Compound & Case & Method & Remark & Re-N distance [Å] \\
\hline
gaseous Re(NH2)⁻ & sextet, anion of: amidorhenium & ωB97X-D3(BJ) & a structure keeps a stray imaginary mode & 2.058 \\